Simulation summary

| compound | symmetry | case | method | volume in the local-density approximation [Å^3/atom] | formation energy in the local density approximation [eV atom⁻¹] |
|---|---|---|---|---|---|
| IrNiW | No. 11 | compare: mixture | LDA | 13.09 | -0.245 |
| Be4MgS5 | No. 82 | compare: mixture | LDA | 15.18 | -1.168 |